{"formula": "In2GaAlN4", "sg": "P3m1", "case": "P3m1-ordered, unlike-pair fraction 10%", "xc": "LDA", "remark": "doubtful: it includes the strain energy of another functional's geometry", "ΔHf [eV/atom]": -0.79}